Simulation summary

With hybrid DFT (HSE06), we obtain for a Ga-site vacancy close to the Al2O3/In0.5Ga0.5As(001) interface (As-terminated substrate) (5.4 Å into the In0.5Ga0.5As from interface 1, the upper As-terminated (001) face of In0.5Ga0.5As against Al2O3, at a site bonded to 4 As) (remark: one site in one model; a metastable level; the defect moves or rebonds away from this site; not converged with the cell's size; this method missed its lab check; includes rebonding) a vertical level above valence band of In0.5Ga0.5As (charge -1 to 0) of -0.01 eV, a relaxation energy after the vertical transition (charge -1 to 0) of 0.38 eV and a mass-weighted displacement ΔQ between the charge states (0/-1) of 16.1 amu^½ Å.